compound  space group  case  theory  remark  work function [eV]
monoclinic Cu2Mg2Ca(010) slab  C2/m  8.1 Å thin film  r²SCAN+D3(BJ)  -  3.49
tetragonal FeNi3(100) slab  P4/nmm  4.9 Å thin film  HSE06  -  4.16
monoclinic Zn2Ca3Sr4(010) slab  C2/m  8.5 Å thin film  GGA-PBEsol  -  2.73
YScCu  -  (110) film, about 12 Å thick (on the ordered crystal's own axes), with Pd for the outermost Cu  HSE06  -  3.19
orthorhombic Cu2La2O5(010) slab  Pbam  5.2 Å thin film  TM  doubtful  4.04
tetragonal Ni3GeSe4(100) slab  I-42m  8.1 Å thin film  HISS  -  5.17
Ti2VSi2Ge  Cmmm  (010) surface, 12.8 Å film  GGA-PBEsol  -  3.90
monoclinic Sn3Ag8(100) slab  C2/m  4.5 Å thin film  r²SCAN+SOC  -  4.26